DFT results

Calculations on TlIn3AsP3 (Pmm2) with HSE06 with spin-orbit coupling yield a share of the conduction edge's spins on one axis in HSE06 of 51 %, a spin splitting at the conduction edge in HSE06 of 0.000 meV, a band gap with spin-orbit coupling in HSE06 of 0.56 eV, a share of the valence edge's spins on one axis in HSE06 of 76 %, a spin splitting at the valence edge in HSE06 of 0.000 meV and a split-off energy of the valence edge in HSE06 of 0.256 eV.